DFT results

Compound, Symmetry, Case, Method, Remark, Result
"bare, unpassivated amorphous InGaZnO4", -, "C atom (bonded to 3 H and C; 0.5 Å above the adsorbate-free surface's top heavy atom; one of 3 alike) of intact adsorbed Si(OEt)4, at a coverage of 0.86/nm²", HSE06 ΔSCF on r2SCAN+rVV10 geometries, "not checked against measurements; one small patch, and a learned potential made the glass; at best metastable, as a reacted form is lower", core-level C 1s binding-energy shift (relative to C bonded to 3 H and C in gaseous Si(OEt)4) -0.19 eV
bare C54-TiSi2(001), -, "C atom (bonded to H, C and S, and to Si of the surface; one of 2 alike) of intact adsorbed thiophene, coverage 0.64 per nm²", r2SCAN ΔSCF on r2SCAN+rVV10 geometries, "not checked against measurements; the thin slab distorts; the surface is metastable, as it has a lower form", "core-level C 1s binding-energy shift (relative to C bonded to H, C and S in gaseous thiophene, after adding the adsorbate-free surface's work function) -2.25 eV; initial-state part of the C 1s shift (relative to C bonded to H, C and S in gaseous thiophene, after adding the adsorbate-free surface's work function) 0.39 eV; final-state (screening) part of the C 1s shift (relative to C bonded to H, C and S in gaseous thiophene, after adding the adsorbate-free surface's work function) -2.64 eV"
am-SiO2 with a surface concentration of 4.1 Si-CH3 moieties per nm², -, "C atom (in a molecule with no bond to the surface; bonded to 2 H, N and C; one of 4 alike) of intact adsorbed Zr(NEtMe)4, at a coverage of 0.69/nm²", PBEsol ΔSCF on r2SCAN+rVV10 geometries, "not checked against measurements; one small patch, and a learned potential made the glass", "core-level C 1s binding-energy shift (relative to C bonded to 2 H, N and C in gaseous Zr(NEtMe)4) -0.79 eV"
hydroxylated (-111) face of monoclinic-phase ZrO2 bearing 4.5 bridging OH groups per square nanometer, -, "C atom (bonded to 3 H and C) of intact adsorbed EtSH, at a coverage of 0.75/nm²", HSE06 ΔSCF on r2SCAN+rVV10 geometries, "not checked against measurements; at best metastable, as a reacted form is lower", shift in carbon 1s binding energy from that of C bonded to 3 H and C in ethyl mercaptan vapor -0.80 eV
bare Ru(0001) slab, -, "C atom (in C2H5Ga; bonded to 2 H, C and Ga) of reacted GaEt3 (split into C2H5Ga (on Ru) and 2 × C2H5 (on Ru)), at a coverage of 0.99/nm²", r2SCAN ΔSCF on r2SCAN+rVV10 geometries, not checked against measurements; other products may be lower, "core-level C 1s binding-energy shift (relative to C bonded to 2 H, C and Ga in gaseous GaEt3, after adding the adsorbate-free surface's work function) -0.67 eV; initial-state part of the C 1s shift (relative to C bonded to 2 H, C and Ga in gaseous GaEt3, after adding the adsorbate-free surface's work function) 1.42 eV; final-state (screening) part of the C 1s shift (relative to C bonded to 2 H, C and Ga in gaseous GaEt3, after adding the adsorbate-free surface's work function) -2.09 eV"
"bare NiSi(010), in the setting Pnma, whose b is the shortest axis", -, "C atom (bonded to H, C and S, and to Si of the surface) of intact adsorbed thiophene, coverage 0.89 per nm²", PBEsol ΔSCF on r2SCAN+rVV10 geometries, "not checked against measurements; the thin slab distorts; the surface is metastable, as it has a lower form", "core-level C 1s binding-energy shift (relative to C bonded to H, C and S in gaseous thiophene, after adding the adsorbate-free surface's work function) -1.12 eV"
bare α-Al2O3(0001), -, "C atom (bonded to 3 H and Ga; C-Ga 1.99 Å) of intact adsorbed GaMe3, coverage 0.73 per nm²", PBEsol ΔSCF on r2SCAN+rVV10 geometries, "not checked against measurements; at best metastable, as a reacted form is lower", C 1s CLS (ref.: C bonded to 3 H and Ga in GaMe3 gas) -0.01 eV
"H/Si(100)-(2×1) (1 ML, one H per dimer atom)", -, "C atom (in C2HF3O2; bonded to 3 F and C) of reacted CF3COOH (inserted into a surface Si-Si bond), at a coverage of 0.85/nm²", HSE06 ΔSCF on r2SCAN+rVV10 geometries, "not checked against measurements; other products may be lower; less sure, as electrons probably drifted into a level that the hole pulls down", C 1s core-level shift with respect to C bound to 3 F and another C in gaseous CF3COOH -2.38 eV
bare Rh(111) slab, -, "C atom (bonded to H and 2 C, and to Rh of the surface; one of 2 alike) of intact adsorbed MgCp2, at a coverage of 1.01/nm²", r2SCAN ΔSCF on r2SCAN+rVV10 geometries, "not checked against measurements; partly dissociated, with a bond stretched by over 18%; at best metastable, as a reacted form is lower", "core-level C 1s binding-energy shift (relative to C bonded to H, 2 C and Mg in gaseous MgCp2, after adding the adsorbate-free surface's work function) -0.88 eV; initial-state part of the C 1s shift (relative to C bonded to H, 2 C and Mg in gaseous MgCp2, after adding the adsorbate-free surface's work function) 1.83 eV; final-state (screening) part of the C 1s shift (relative to C bonded to H, 2 C and Mg in gaseous MgCp2, after adding the adsorbate-free surface's work function) -2.71 eV"
"p(2×1)-O/Mo(110) (0.5 ML, threefold hollow)", -, "C atom (bonded to 3 H and Si; one of 2 alike) of intact adsorbed SiMe2(NMe2)2, at a coverage of 0.89/nm²", PBEsol ΔSCF on r2SCAN+rVV10 geometries, not checked against measurements; the hole is probably overscreened in this small cell, C 1s core-level shift relative to C bonded to 3 H and Si in gas-phase SiMe2(NMe2)2 after adding the work function of the adsorbate-free surface -0.47 eV
β-Si3N4(10-10) surface with 4.5 NH2 and 4.5 NH groups per nm², -, "C atom (in C6H18HfN3; bonded to 3 H and N; one of 6 alike) of the adsorbed product of the step N-H* + Hf(NMe2)4 → N-Hf(NMe2)3* + HNMe2, at a coverage of 0.76/nm²", HSE06 ΔSCF on r2SCAN+rVV10 geometries, not checked against measurements; the product may have lower forms, C 1s BE shift from C attached to 3 H and one N in TDMAHf vapor -1.54 eV
clean AlN(10-10) slab, -, "C atom (bonded to 3 H and Al; one of 2 alike) of intact adsorbed AlMe3, at a coverage of 1.08/nm²", HSE06 ΔSCF on r2SCAN+rVV10 geometries, "not checked against measurements; at best metastable, as a reacted form is lower", chemical shift of the carbon 1s binding energy relative to carbon bound to 3 H and Al in vapour-phase trimethylaluminium -1.55 eV
monoclinic hafnium oxide, "P2_1/c, no. 14", "carbon incorporated on the oxygen sublattice next to a hydrogen interstitial, charge -1, on the O site with 4 Hf at 2.14 to 2.25 Å, atom: C with 1 H at 1.11 Å, 4 Hf at 2.16 to 2.25 Å and 4 O at 2.65 to 2.77 Å, part of the defect", r2SCAN ΔSCF, such values missed their lab check, C 1s core-level shift with respect to the carbon interstitial in the +4 charge state -11.06 eV; C 1s initial-state CLS vs. C_i (q = +4) -9.86 eV; core-hole screening contribution to the C 1s binding-energy shift with respect to the carbon interstitial with charge +4 -1.20 eV
clean TiN(100) slab, -, "C atom (in C5H5; bonded to H and 2 C, and to Ti of the surface; one of 2 alike) of the adsorbed product of the step RuCp2 → Ru(C5H5)* + C5H5*, at a coverage of 0.86/nm²", r2SCAN ΔSCF on r2SCAN+rVV10 geometries, not checked against measurements; the product may have lower forms, "binding-energy shift ΔEB of the C 1s level from that of C bound to H, 2 C and Ru in gaseous Cp2Ru after addition of the adsorbate-free surface's work function φ -2.96 eV; initial-state part of the C 1s shift (relative to C bonded to H, 2 C and Ru in gaseous RuCp2, after adding the adsorbate-free surface's work function) -0.99 eV; final-state (screening) part of the C 1s shift (relative to C bonded to H, 2 C and Ru in gaseous RuCp2, after adding the adsorbate-free surface's work function) -1.97 eV"
pristine CoSi2(111) terminated by a complete Si–Co–Si triple layer, -, "C atom (bonded to 2 C and N) of intact adsorbed aniline, at a coverage of 0.91/nm²", PBEsol ΔSCF on r2SCAN+rVV10 geometries, not checked against measurements, "core-level C 1s binding-energy shift (relative to C bonded to N and 2 C in gaseous aniline, after adding the adsorbate-free surface's work function) -0.40 eV"
bare Ir(111) slab, -, "C atom (bonded to 3 C and Pt) of intact adsorbed Pt(MeCp)Me3, at a coverage of 0.98/nm²", r2SCAN ΔSCF on r2SCAN+rVV10 geometries, not checked against measurements, "core-level C 1s binding-energy shift (relative to C bonded to 3 C and Pt in gaseous Pt(MeCp)Me3, after adding the adsorbate-free surface's work function) -0.44 eV; initial-state part of the C 1s shift (relative to C bonded to 3 C and Pt in gaseous Pt(MeCp)Me3, after adding the adsorbate-free surface's work function) 1.86 eV; final-state (screening) part of the C 1s shift (relative to C bonded to 3 C and Pt in gaseous Pt(MeCp)Me3, after adding the adsorbate-free surface's work function) -2.30 eV"
clean c-TaN(100) with a distorted structure, -, "C atom (in C2H3O; bonded to 3 H and C) of reacted acetic acid (split into C2H3O (on Ta) and OH (on Ta)), at a coverage of 0.65/nm²", RPBE ΔSCF on r2SCAN+rVV10 geometries, "not checked against measurements; the thin slab distorts; the surface is metastable, as it has a lower form; the slab is probably too thin, so it may be 0.4 eV off; other products may be lower", "EB(C 1s) + Φ(adsorbate-free surface) − EB(C 1s, C bonded to 3 H and C in AcOH gas) -3.31 eV"
bare W(110) slab, -, "C atom (in C6H15O3Si; bonded to 2 H, O and C; C-O 1.44 Å, C-C 1.51 Å; one of 2 alike) of reacted Si(OEt)4 (split into C6H15O3Si (on W) and C2H5O (on W)), at a coverage of 0.88/nm²", r2SCAN ΔSCF on r2SCAN+rVV10 geometries, not checked against measurements; other products may be lower, "core-level C 1s binding-energy shift (relative to C bonded to 2 H, O and C in gaseous Si(OEt)4, after adding the adsorbate-free surface's work function) -0.79 eV; initial-state part of the C 1s shift (relative to C bonded to 2 H, O and C in gaseous Si(OEt)4, after adding the adsorbate-free surface's work function) 1.56 eV; final-state (screening) part of the C 1s shift (relative to C bonded to 2 H, O and C in gaseous Si(OEt)4, after adding the adsorbate-free surface's work function) -2.35 eV"